Calculated properties

According to CCSD(T)//PBE0-D3(BJ), the gas-phase reaction In(OAc)3 → In(OAc)2 + OAc (remark: not checked against measurements; the program warned about an electronic state) has a BDE_298 of 412.0 kJ/mol.
According to DFT-r2SCAN, V-doped ZnO (P63mc, 1.39% of Zn sites substituted, 5.9×10²⁰ cm⁻³) (regularly spaced neutral dopants, constrained to the pristine r2SCAN cell, no SO coupling) (remark: the same calculation in HSE06 missed its lab check) has a calculated ΔE$_g$ on doping (host-like band edges) of 0.026 eV.
At the HSE06 on r2SCAN geometries level, an O atom (bonded to 2 In and 2 Zn; 3.21 Å from the defect) at interstitial H (charge +1; as a hydroxyl; nearest metals Zn at 2.5 Å, Zn at 2.5 Å, In at 2.6 Å, Zn at 2.9 Å and Zn at 2.9 Å) in amorphous InZnO_x (In/Zn = 1/1) (remark: such values missed their lab check; a learned potential made the glass) shows a ¹⁷O quadrupolar coupling constant C_Q of 2.69 MHz.
At the LAK on r2SCAN geometries level, an In atom (with a share of the trapped electrons; neighbours O at 2.13, 2.20, 2.23, 2.23 and 2.42 Å; nearest metal Ga at 3.07 Å; 1.98 Å from the defect) at an O vacancy (charge 0; the missing O was bonded to 3 In and 1 Ga; nearest metals Ga at 1.6 Å, In at 2.0 Å, In at 2.6 Å, In at 2.6 Å and In at 3.6 Å) in amorphous 3:2:1 indium-gallium-zinc oxide (remark: such values missed their lab check, which had only other elements; a learned potential made the glass) shows a C_Q(¹¹⁵In) of 151 MHz and a η$_Q$ of 0.02.